PBE run on SrCu2O3 (Pmmn) finished: cell parameter a = 3.985 angstrom, b = 11.54 angstrom, c-axis lattice parameter = 3.577 angstrom, mass density = 5.302 g cm⁻³, mean nearest-neighbour (NN) spacing = 2.028 angstrom, closest atom–atom distance = 1.902 angstrom
PBE+D3(BJ) run on cerium tritelluride (CeTe3) (Cmcm), sheet, 1L finished: WF = 4.58 eV
HSE06 run on zinc-blende gallium mononitride finished: computed bandgap = 3.06 eV [measured: band gap 3.23 eV (zincblende, direct, modulated photoreflectance)]
PET-OMat-S (machine-learned potential) run on MoSi3C4 (P3m1) finished: incompressibility = 205 GPa
PET-OMAD-S (machine-learned potential) run on Au4Ag (Immm) finished: E_f = -0.02 eV per atom
MACE-MPA-0 (machine-learned potential) run on manganese(II) metaphosphate (MnP2O6) (P-31m) finished: isotropic shear modulus μ (Hill approximation) = 89.36 GPa, E_VRH = 225.8 GPa, C11 = 369.9 GPa, C12 = 113.2 GPa, C13 = 62.99 GPa, C33 = 252.6 GPa
PBE run on As4SO2Se3, sheet (remark: doubtful) finished: ionization potential (IP) = 5.19 eV
LDA run on ordered YScAl0.5In1.5N4 (P2) (remark: doubtful: it includes the strain energy of another functional's geometry) finished: mixing enthalpy with respect to Cmm2 Y2Sc3In3N8 and Cmm2 Y2Al3In3N8 = 56.53 meV per atom
r2SCAN run on NbSb3O10 (Cm) (remark: doubtful: it includes the strain energy of another functional's geometry) finished: E_f = -1.76 eV per atom
r2SCAN run on WTi5C6 (C2/m), (100) surface, 12.8 Å film finished: WF = 3.96 eV
r2SCAN run on YSc3AlN5 (R3m), neutral N vacancy defect (site 3 of 5), 30 atoms/cell finished: computed widest DOS gap near the Fermi level EF = 0.786 eV, computed HOMO-LUMO energy gap ΔEHL = 0.000 eV
r2SCAN+D3(BJ) run on Bi3SbSeTe5 (Cm), sheet, number of layers: 3 (remark: doubtful) finished: E_vac − E_CBM = 4.24 eV